{"formula": "HfSiO4", "sg": "I41/amd", "case": "interstitial K", "xc": "HSE06 hybrid DFT", "remark": "this charge state isn't settled", "nearest-neighbor K-O distance (charge state -3) [angstrom]": 2.18}